## Ga2AlBP4 [R3m], -2.25% biaxial strain in the (11-20) plane
GFN1-xTB (tight binding) results
strain energy per atom: 10.08 meV/atom
avg. in-plane stress (+ = tension): -3.729 GPa

## Ti3Cu4 [I4/mmm, No. 139], (001) in-plane biaxial strain of +2%, no out-of-plane cell relaxation
EAM (force field) results
remark: doubtful: it relaxed to a cell whose proportions differ from the given one's by over 8%
strain energy per atom: 7.586 meV/atom
avg. in-plane stress (+ = tension): 3.910 GPa

## orthorhombic Bi2SiO5 [Cmc21, No. 36], (100) in-plane biaxial strain of -1.5%, no out-of-plane cell relaxation
r²SCAN results
strain energy per atom: 3.967 meV/atom
avg. in-plane stress (+ = tension): -3.175 GPa

## Sn6STe5 [P-3m1], -1.5% biaxial strain in the (10-10) plane
r²SCAN results
strain energy per atom: 3.371 meV/atom
avg. in-plane stress (+ = tension): -1.144 GPa

## Sc2Te [I4/mmm], +3% biaxial strain in the (001) plane
PET-OMat-S (machine-learned potential) results
strain energy per atom: 12.93 meV/atom
avg. in-plane stress (+ = tension): 2.748 GPa

## ordered GaSe0.5S0.5 [P3m1, No. 156], [1-100] axis strained by +1.5%, remaining dimensions unchanged
LDA results
strain energy per atom: 1.542 meV/atom
tension-positive uniaxial stress: 1.596 GPa

## BeTe [P42/mnm, No. 136], [110] axis strained uniaxially by -2%
r2SCAN+D4 results
strain energy per atom: 1.654 meV/atom
tension-positive uniaxial stress: -1.102 GPa

## ordered AlAs0.5Sb0.5 [P3m1, No. 156], +1% isotropic strain within the (0001) plane
TM results
strain energy per atom: 2.180 meV/atom
avg. in-plane stress (+ = tension): 1.347 GPa

## MoPd4 [R-3m], +0.75% biaxial strain in the (0001) plane
SevenNet-0 (machine-learned potential) results
strain energy per atom: 1.610 meV/atom
avg. in-plane stress (+ = tension): 2.190 GPa

## Mg2Zn3O5 [I4/mmm], +1% biaxial strain in the (001) plane
PET-OMAD-S+D3(BJ) (machine-learned potential) results
strain energy per atom: 1.759 meV/atom
avg. in-plane stress (+ = tension): 2.914 GPa

## cubic CdSe [F-43m, No. 216], (111) in-plane biaxial strain of +3%, no out-of-plane cell relaxation
WC results
strain energy per atom: 18.41 meV/atom
avg. in-plane stress (+ = tension): 3.231 GPa

## rhombohedral perovskite LaAlO3, [11-20] axis strained by +2%, remaining dimensions unchanged
r²SCAN results
strain energy per atom: 4.614 meV/atom
tension-positive uniaxial stress: 7.207 GPa

## ordered Sn0.5Ge0.5O2 [I-4m2, No. 119], (001) in-plane biaxial strain of -2.4%, no out-of-plane cell relaxation
PBEsol results
strain energy per atom: 18.48 meV/atom
avg. in-plane stress (+ = tension): -10.55 GPa

## LaLuCu2O2Se2 [P4mm, No. 99], +2% isotropic strain within the (100) plane
PBEsol results
strain energy per atom: 6.683 meV/atom
avg. in-plane stress (+ = tension): 3.188 GPa

## Be6S5O [P31m, No. 157], (0001) in-plane biaxial strain of +1.6%, no out-of-plane cell relaxation
PBEsol+D3(BJ) results
strain energy per atom: 5.545 meV/atom
avg. in-plane stress (+ = tension): 4.325 GPa

## MgMnNi4Au2N2 [I4/mmm, No. 139], (100) in-plane biaxial strain of -3%, no out-of-plane cell relaxation
MACE-MPA-0 (machine-learned potential) results
remark: not the ground state
strain energy per atom: 24.98 meV/atom
avg. in-plane stress (+ = tension): -12.14 GPa

## BaP3 [C2/m, No. 12], (100) in-plane biaxial strain of +3%, no out-of-plane cell relaxation
PBEsol results
strain energy per atom: 14.39 meV/atom
avg. in-plane stress (+ = tension): 3.054 GPa

## Li2Zn2AsP [Cm], +1.2% uniaxial strain along [100]
r²SCAN results
strain energy per atom: 0.753 meV/atom
tension-positive uniaxial stress: 1.267 GPa

## ZrSnPtS6 [P3m1, No. 156], applied [11-20]–[1-100] shear of +1.5%
PET-MAD-S 1.6+D3(BJ) (machine-learned potential) results
strain energy per atom: 0.821 meV/atom
shear stress: 0.834 GPa

## W4Se5Te3 [P3m1], +3% uniaxial strain along [1-100], other dimensions held
rVV10 results
strain energy per atom: 9.433 meV/atom
tension-positive uniaxial stress: 4.190 GPa

## MnCo2Sn [Fm-3m], +1.5% biaxial strain in the (001) plane
PET-OMat-S (machine-learned potential) results
strain energy per atom: 3.916 meV/atom
avg. in-plane stress (+ = tension): 3.095 GPa

## Zn2PBr [I-42d], -1.5% uniaxial strain along [001], other dimensions held
PBEsol results
strain energy per atom: 1.207 meV/atom
tension-positive uniaxial stress: -1.133 GPa

## orthorhombic PtSi [Pnma], +1.5% biaxial strain in the (100) plane
SevenNet-l3i5 (machine-learned potential) results
strain energy per atom: 4.103 meV/atom
avg. in-plane stress (+ = tension): 2.792 GPa

## Hg2ZnSeTe2 [Imm2, No. 44], [100] axis strained uniaxially by -1.2%
Stillinger-Weber (force field) results
strain energy per atom: 0.399 meV/atom
tension-positive uniaxial stress: -0.346 GPa

## Ba2AuO2Cl [R-3m, No. 166], +1% isotropic strain within the (11-20) plane
r²SCAN results
strain energy per atom: 1.020 meV/atom
avg. in-plane stress (+ = tension): 0.624 GPa

## SrPbTeO6 [P312], +3% shear strain between [0001] and [11-20]
MACE-MPA-0+D3(BJ) (machine-learned potential) results
strain energy per atom: 1.412 meV/atom
shear stress: 0.944 GPa

## Ba2Te2SeS [P1, No. 1], (001) in-plane biaxial strain of +2.4%, no out-of-plane cell relaxation
MS0 results
strain energy per atom: 9.056 meV/atom
avg. in-plane stress (+ = tension): 1.553 GPa

## CsKPdGe2 [P-6m2, No. 187], (10-10) in-plane biaxial strain of +2%, no out-of-plane cell relaxation
B3LYP results
strain energy per atom: 7.303 meV/atom
avg. in-plane stress (+ = tension): 1.210 GPa

## GaPOS3 [P1], +2.4% uniaxial strain along [001], other dimensions held
vdW-DF results
strain energy per atom: 1.592 meV/atom
tension-positive uniaxial stress: 0.948 GPa

## Si2CN4 [Aea2, No. 41], applied [001]–[100] shear of +2.25%
LDA results
strain energy per atom: 1.711 meV/atom
shear stress: 1.844 GPa

## NiAs-type AlAs [P63/mmc], +1.2% biaxial strain in the (0001) plane
GFN1-xTB (tight binding) results
remark: doubtful: it relaxed to a cell whose proportions differ from the given one's by over 8%
strain energy per atom: 2.066 meV/atom
avg. in-plane stress (+ = tension): 1.861 GPa

## MgGeN2 [I-42d], -3.6% biaxial strain in the (110) plane
r²SCAN results
strain energy per atom: 29.41 meV/atom
avg. in-plane stress (+ = tension): -10.83 GPa